{"compound": "Zn on Si's site near the interface of amorphous SiO2 on amorphous InGaZnO4", "system": "5.3 Å into the amorphous SiO2 from interface 1, at a site bonded to 4 O", "method": "r²SCAN", "remark": "one site in one model; one charge is only metastable; the same calculation in HSE06 missed its lab check", "thermodynamic charge-state transition energy (-1/-2) measured from the valence band top of amorphous InGaZnO₄ [eV]": 1.94}